DFT results

La2MnAuN (space group P4/mmm), Co substituting for Mn, 16.7% Co; r2SCAN+rVV10; density of states within about 0.4 eV of the Fermi level: 0.622 states/eV per atom; spin polarisation near the Fermi level: -3.15 %; net spin moment of the cell: 18.82 μB; largest spin moment on one atom: 3.395 μB
α-germanium telluride (space group R3m), Nb replacing Ge, site fraction 1/27; HSE06 hybrid DFT; lattice constant a: 4.171 Å; lattice constant c: 11.04 Å; mean distance from the doped site to its 6 nearest neighbours: 2.944 Å; change in volume per atom: -0.625 %
BaOsFeO6 (space group P312), neutral interstitial Ar, supercell size: 27 atoms; DFT (PBEsol) (remark: doubtful); density of states within about 0.4 eV of the Fermi level: 0.432 states/eV per atom; spin polarisation near the Fermi level: -34.96 %; net spin moment of the cell: 4.209 μB; largest spin moment on one atom: 3.536 μB
Ag2HgGeS2Te2 (110) (space group Fmm2), film thickness 15.0 Å; DFT (PBEsol); electron affinity: 4.45 eV
ZnBi2F12, neutral F monovacancy (site 1 of 6) in a sheet, 30-site supercell, all Δμ = 0 relative to the elemental phases; HSE06 hybrid DFT (remark: doubtful: it includes the strain energy of another functional's geometry); formation energy: 2.03 eV
Ru2CoAl3 (space group P4/mmm), neutral Al vacancy (8-fold site), 24-atom cell, from the pure elements; MACE-MPA-0 (machine-learned potential); formation energy: 3.82 eV
ordered K0.5Na0.5PbBr3 (space group R3), neutral Na on the Pb site (site 1 of 2), 30-site supercell, all Δμ = 0 relative to the elemental phases; r2SCAN meta-GGA; formation energy: 0.17 eV
La3ZnIn2 (101) (space group P4/mmm), film thickness 10.8 Å; MS-B86bl; work function: 2.92 eV
Al6P2As3Sb (space group P3m1), S substituting for As (site 3 of 3), 1 in 9; r2SCAN meta-GGA; substitution energy: 0.51 eV
RbAgI2 (100) (space group I-4m2), film thickness 4.5 Å; r2SCAN meta-GGA; ionization potential: 5.59 eV
SnAu, (110) slab, thickness ≈ 15 Å, Bi substituted for the outermost Sn; HLE17; work function: 4.85 eV
YSc2N (11-20) (space group R-3m), film thickness 8.1 Å; r2SCAN meta-GGA; mean distance to the nearest neighbour: 2.430 Å; distance between the film's outermost nuclei: 7.052 Å; shortest distance between two atoms: 2.026 Å
Y2NbFeSi2 (space group P-4m2), Ru substituting for Fe, 1 in 4; MS1 (remark: doubtful: it includes the strain energy of another functional's geometry); substitution energy: -0.44 eV
ordered In0.25Ga0.75Sb (space group Pm), neutral Ga monovacancy (site 2 of 3), supercell size: 32 atoms; HSE06 hybrid DFT; calculated widest gap near the Fermi level: 0.338 eV; calculated gap between filled and empty levels: 0.000 eV [expt.: undoped In0.25Ga0.75Sb (alloy, F-43m): band gap 0.5 eV (polycrystal, 300 K, electrical and optical)]
ScHfP2 (space group I4_1/amd); r2SCAN meta-GGA; lattice constant a: 5.252 Å; lattice constant c: 10.55 Å
Y4Rh2Au (space group R-3m); r2SCAN+SOC; density of states within about 0.2 eV of the Fermi level: 0.560 states/eV per atom
SnBi11Se9O12 (space group Amm2); HSE06 hybrid DFT; calculated widest gap near the Fermi level: 1.263 eV; calculated gap between filled and empty levels: 0.000 eV
cubic double perovskite strontium aluminum niobate, In replacing Sr, site fraction 1/8; DFT (PBEsol); calculated widest gap near the Fermi level: 1.570 eV; calculated gap between filled and empty levels: 0.044 eV
Mg2Sc6N (111) (space group Fm-3m), film thickness 20.9 Å; HISS; density of states within about 0.2 eV of the Fermi level: 0.591 states/eV per atom
Pb6SSe2Te3 (space group P1); HSE06 hybrid DFT; calculated widest gap near the Fermi level: 0.829 eV; calculated gap between filled and empty levels: 0.829 eV
GaAlBAs2P (space group C2); DFT (PBEsol) (remark: doubtful: it relaxed to a cell whose proportions differ from the given one's by over 8%); hole mass (harmonic mean over directions): 0.221 m_e; energy of mixing from GaAlBP3 and GaAlBAs3 in the Imm2 structure: 7.993 meV/atom
ordered Ta0.5Nb1.5CN (space group P-6m2), neutral Nb monovacancy (next to 3 C and 3 N), 32-site supercell, all Δμ = 0 relative to the elemental phases; mBEEF (remark: doubtful: it includes the strain energy of another functional's geometry); formation energy: 3.20 eV
Mg2CdTeO6 (space group R3), neutral Cd monovacancy, 40-site supercell, all Δμ = 0 relative to the elemental phases; DFT (PBEsol); formation energy: 5.44 eV
Cs4In2SeCl9 (space group I4/mmm), middle pair; AM05 (remark: doubtful: it includes the strain energy of another functional's geometry); interaction energy of the pair (negative for attraction): -0.150 eV
Sc6Se5 (space group C2/m); PET-OMat-S (machine-learned potential) (remark: without LO-TO splitting); highest zone-center phonon frequency: 254 cm⁻¹
AuCoS2 (space group P63/mmc), (11-20) surface, 8.3 Å film; DFT (PBEsol); work function: 5.37 eV
AgCu2Al4 (100) (space group I4mm), film thickness 5.5 Å; r2SCAN meta-GGA (remark: doubtful: the cells may differ in a second way, such as a distortion that only some of them made, so their differences needn't come from the stated change); work function: 4.00 eV
Pt3Al (space group I4/mcm); BLYP; calculated band gap: 0.00 eV
Fe5Si (10-10) (space group P-3m1), film thickness 10.2 Å; EV93; work function: 3.68 eV
KAgCO3 (space group Ibca), Si substituting for C, 1 in 4; r2SCAN+D4; substitution energy: -2.11 eV
Zr2IrCo (space group Cmcm); DFT (PBEsol); formation energy: -0.58 eV per atom
eta2-AlCu (space group C2/m), Sn substituting for Cu (site 3 of 3), 1 in 15; BEEF-vdW (remark: doubtful: it includes the strain energy of another functional's geometry); substitution energy: 2.53 eV